DFT results

DFT-r2SCAN gives the (112̄0) surface of GaAl₃P₃As [P3m1] (3.9 Å film) a theoretical band gap of 2.41 eV.
Experiment gives AgI (P63mc) an electronic permittivity of 4.2 (β (wurtzite)) and a refractive index of 2.21 (iodargyrite, at 589 nm). DFT-PBEsol gives β-AgI (remark: doubtful) a mean electronic relative permittivity of 5.471 and a long-wavelength refractive index (mean over directions) of 2.339.
mBEEF predicts that Ga_Cd (site 4 of 4) in MgCd₂S₃ [P3m1] (1 in 12) (remark: doubtful: it includes the strain energy of another functional's geometry) has a substitution energy of 1.30 eV.
HSE06+D3(BJ) predicts that BiSb₅Se₆Te₃ [Cm] has a theoretical smallest direct gap of 0.793 eV and a hole mass (harmonic mean over directions) of 0.301 m_e.